Calculated properties

transition-state theory on optB88-vdW//r2SCAN+rVV10 run on amorphous SiO2 with 4.1 OH per nm², reaction O-[C4H12NSi]* + Hf(OtBu)4 → O-Hf(OtBu)3* + [C4H12NSi]OtBu (Hf(OtBu)4 = tetrakis(tert-butoxo)hafnium) at a full inhibitor layer of bis(dimethylamino)dimethylsilane (bound by SiMe2(NMe2)2 + H* → SiC4H12N* + C2H7N; 2.1 per nm²), 1.45 nm² cell, gas at 10 Pa (remark: not checked against measurements; crowded by its periodic images; one patch of a glass that a learned potential made; the slab has a lower form; with estimated vibrations) finished: log10 of the net rate per site in s⁻¹, ignoring competing reactions (150 °C) = -27.8, log10 of the net rate per site in s⁻¹, ignoring competing reactions (250 °C) = -23.7, log10 of the net rate per site in s⁻¹, ignoring competing reactions (350 °C) = -20.8